Calculated properties

K4FeOsRu2O12 in R3m | GAM (remark: doubtful: it includes the strain energy of another functional's geometry) | E_mix (ref. K₂FeRuO₆ and K₂OsRuO₆, both R-3m): -73.52 meV per atom